Calculated properties

compound; symmetry; case; method; formation energy of the defect with the Fermi level at mid-gap, under growth conditions that favour it [eV]
B5As4P; No. 160; hydrogen interstitial (H_i); the study of a defect (r2SCAN, against HSE06's band edges); 3.09